formula	system	theory	remark	avg. phonon-defect scattering rate (ΔIFC only, f = 2 THz) [ns⁻¹]	avg. phonon-defect scattering rate (ΔIFC only, f = 3 THz) [ns⁻¹]	avg. phonon-defect scattering rate (ΔIFC only, f = 4 THz) [ns⁻¹]	avg. phonon-defect scattering rate (ΔIFC only, f = 6 THz) [ns⁻¹]	avg. phonon-defect scattering rate (ΔIFC only, f = 8 THz) [ns⁻¹]	avg. phonon-defect scattering rate (ΔIFC only, f = 12 THz) [ns⁻¹]
beta-silicon carbide	Ni interstitial defect (Ni(i)), charge state 0, 1×10²⁰ defects per cm³	PBEsol (partly with r²SCAN force constants) + T-matrix and Boltzmann transport	the same calculation in r2SCAN missed its lab check	0.085	0.49	1.8	12	47	44